Calculations on InAu3Mg4 [R-3m, No. 166] with HISS yield a mean density of states in a window of roughly ±0.2 eV centred on EF of 0.226 states/eV per atom.
With DFT (LDA), we obtain for the Al6Cu2AgNi (11-20) surface [P3m1, No. 156] (4.1 Å film) a mean density of states in a window of roughly ±0.2 eV centred on EF of 0.353 states/eV per atom.